Calculated properties

Compound; Case; Method; Remark; Result
the gas-phase ligand exchange Rh(MeCp)(chd) + AlCl3 → Rh(chd)Cl + Al(MeCp)Cl2; chd: 1,3-cyclohexadiene; PBE0-D3(BJ)//ωB97X-D3(BJ); not checked against measurements; enthalpy of reaction at 298 K 128.2 kJ/mol
gas-phase addition W((CH3)3CN)2(N(CH3)2)2 + HCl → W((CH3)3CNH)((CH3)3CN)(N(CH3)2)2Cl; -; PBE0-D3(BJ)//ωB97X-D3(BJ); not checked against measurements; enthalpy of reaction at 298 K -95.0 kJ/mol
gas-phase formation of NbH2Cl3 and HCl from NbHCl4 and H2 by protonolysis; -; PW6B95-D3(BJ)//ωB97X-D3(BJ); the same calculation in ωB97M-V missed its lab check on transition metals' reaction enthalpies; enthalpy of reaction at 298 K 124.9 kJ/mol
the gas-phase oxidative addition Ru(acac)2(CO) + SiH2Cl2 → RuH(SiHCl2)(acac)2(CO); acac: acetylacetonate; r2SCAN-D4//ωB97X-D3(BJ); "the same calculation in ωB97M-V missed its lab check on transition metals' reaction enthalpies; the bond is only partly broken in the product"; enthalpy of reaction at 298 K -101.6 kJ/mol
gas-phase formation of Ta(OH)2Cl3 and HCl from Ta(OH)Cl4 and H2O by protonolysis; -; CCSD(T)//ωB97X-D3(BJ); the same calculation in ωB97M-V missed its lab check on transition metals' reaction enthalpies; enthalpy of reaction at 298 K -4.2 kJ/mol
gas-phase ligand-exchange reaction WHF5 + AlH3 → WH2F4 + AlH2F; -; CCSD(T)//ωB97X-D3(BJ); not checked against measurements; enthalpy of reaction at 298 K -107.1 kJ/mol
gas-phase oxidative addition Rh(EtCp) + CH4 → RhH(EtCp)(CH3); -; PBE0-D3(BJ)//ωB97X-D3(BJ); the same calculation in ωB97M-V missed its lab check on transition metals' reaction enthalpies; enthalpy of reaction at 298 K -64.1 kJ/mol
gas-phase ligand-exchange reaction NbI5 + SiH2Cl2 → NbHI4 + SiHCl2I; -; r2SCAN-D4//ωB97X-D3(BJ); not checked against measurements; enthalpy of reaction at 298 K 8.2 kJ/mol
gas-phase silylation Rh(Me-amd)(CO)2 + Si2H6 → Rh(SiH3)(CO)2 + SiH3N(C(CH3)(NCH3))(CH3); Me-amd: N,N'-dimethylacetamidinate; r2SCAN-D4//ωB97X-D3(BJ); not checked against measurements; enthalpy of reaction at 298 K 45.2 kJ/mol
vapor-phase conversion of Ti(CH3)Cl3 and NH2 into Ti(CH2)Cl3 and NH3 by an abstraction mechanism; -; PW6B95-D3(BJ)//ωB97X-D3(BJ); the same calculation in ωB97M-V missed its lab check on transition metals' reaction enthalpies; enthalpy of reaction at 298 K -32.3 kJ/mol
gas-phase insertion reaction of SiHCl with SiBr4 giving SiHBrClSiBr3; -; PBE0-D3(BJ)//ωB97X-D3(BJ); -; enthalpy of reaction at 298 K -220.6 kJ/mol
gas-phase protolysis TiCpCl3 + HI → TiCpCl2I + HCl; -; r2SCAN-D4//ωB97X-D3(BJ); the same calculation in ωB97M-V missed its lab check on transition metals' reaction enthalpies; enthalpy of reaction at 298 K 9.6 kJ/mol
gas-phase formation of Ga(CH3S)F2 and HF from GaF3 and CH3SH by protonolysis; -; ωB97M-V//ωB97X-D3(BJ); -; "enthalpy of reaction at 298 K -16.6 kJ/mol; reaction Gibbs free energy (T = 100 °C, p = 1 bar) -13.6 kJ/mol; reaction Gibbs free energy (T = 200 °C, p = 1 bar) -12.2 kJ/mol; reaction Gibbs free energy (T = 300 °C, p = 1 bar) -10.9 kJ/mol; reaction Gibbs free energy (T = 400 °C, p = 1 bar) -9.5 kJ/mol"
gas-phase ligand exchange Mo((CH3)3CN)2Cl2 + SiH3N(CH3)2 → Mo((CH3)3CN)2(N(CH3)2)Cl + SiH3Cl; -; ωB97M-V//ωB97X-D3(BJ); not checked against measurements; "enthalpy of reaction at 298 K 4.5 kJ/mol; reaction Gibbs free energy (T = 100 °C, p = 1 bar) 9.9 kJ/mol; reaction Gibbs free energy (T = 200 °C, p = 1 bar) 11.8 kJ/mol; reaction Gibbs free energy (T = 300 °C, p = 1 bar) 13.7 kJ/mol; reaction Gibbs free energy (T = 400 °C, p = 1 bar) 15.6 kJ/mol"
gas-phase formation of Ti(CH3O)4 and HBr from Ti(CH3O)3Br and CH3OH by protonolysis; -; ωB97M-V//ωB97X-D3(BJ); this method missed its lab check on transition metals' reaction enthalpies; "enthalpy of reaction at 298 K 33.6 kJ/mol; reaction Gibbs free energy (T = 100 °C, p = 1 bar) 37.9 kJ/mol; reaction Gibbs free energy (T = 200 °C, p = 1 bar) 39.6 kJ/mol; reaction Gibbs free energy (T = 300 °C, p = 1 bar) 41.3 kJ/mol; reaction Gibbs free energy (T = 400 °C, p = 1 bar) 43.0 kJ/mol"
gas-phase ligand-exchange reaction TaH3F2 + AlH3 → TaH4F + AlH2F; -; PBE0-D3(BJ)//ωB97X-D3(BJ); not checked against measurements; enthalpy of reaction at 298 K 48.2 kJ/mol
gas-phase formation of Sc(OH)2Br and HBr from Sc(OH)Br2 and H2O by protonolysis; -; PBE0-D3(BJ)//ωB97X-D3(BJ); the same calculation in ωB97M-V missed its lab check on transition metals' reaction enthalpies; enthalpy of reaction at 298 K 41.1 kJ/mol
gas-phase ligand-exchange reaction WHCl5 + BH3 → WH2Cl4 + BH2Cl; -; CCSD(T)//ωB97X-D3(BJ); not checked against measurements; enthalpy of reaction at 298 K -71.9 kJ/mol
vapor-phase conversion of Pt(CH3)2(CO) into PtH(SiHCl2)(CH3)2(CO) via SiH2Cl2 oxidative addition; -; CCSD(T)//ωB97X-D3(BJ); "the same calculation in ωB97M-V missed its lab check on transition metals' reaction enthalpies; the bond is only partly broken in the product"; enthalpy of reaction at 298 K -94.2 kJ/mol
gas-phase oxidative addition RhCp + SiHCl3 → RhH(SiCl3)Cp; -; PBE0-D3(BJ)//ωB97X-D3(BJ); "the same calculation in ωB97M-V missed its lab check on transition metals' reaction enthalpies; an atom bridges the metal and another atom in the product"; enthalpy of reaction at 298 K -219.1 kJ/mol
vapor-phase conversion of RhH(PF3)3 into RhH(NH2)2(PF3)3 via N2H4 oxidative addition; -; PW6B95-D3(BJ)//ωB97X-D3(BJ); "the same calculation in ωB97M-V missed its lab check on transition metals' reaction enthalpies; a species has a lower, rearranged form; a species is a high-lying quintet, not what would really form"; enthalpy of reaction at 298 K 371.5 kJ/mol
gas-phase abstraction pathway from Al(C2H5)3 + H to Al(CH3CH)(C2H5)2 + H2; -; r2SCAN-D4//ωB97X-D3(BJ); -; enthalpy of reaction at 298 K -62.1 kJ/mol
gas-phase ligand-exchange reaction TiH3I + BH3 → TiH4 + BH2I; -; PBE0-D3(BJ)//ωB97X-D3(BJ); not checked against measurements; enthalpy of reaction at 298 K 121.1 kJ/mol
gas-phase reaction Ir(acac)(cod) + H2O2 → Ir(OOH)(cod) + acacH; Hacac: acetylacetone (enol), acac: acetylacetonate, cod: 1,5-cyclooctadiene; ωB97M-V//ωB97X-D3(BJ); "this method missed its lab check on transition metals' reaction enthalpies; a species has a lower, rearranged form; a species is a high-lying singlet, not what would really form"; "enthalpy of reaction at 298 K 112.6 kJ/mol; reaction Gibbs free energy (T = 100 °C, p = 1 bar) 101.7 kJ/mol; reaction Gibbs free energy (T = 200 °C, p = 1 bar) 98.4 kJ/mol; reaction Gibbs free energy (T = 300 °C, p = 1 bar) 95.1 kJ/mol; reaction Gibbs free energy (T = 400 °C, p = 1 bar) 91.8 kJ/mol"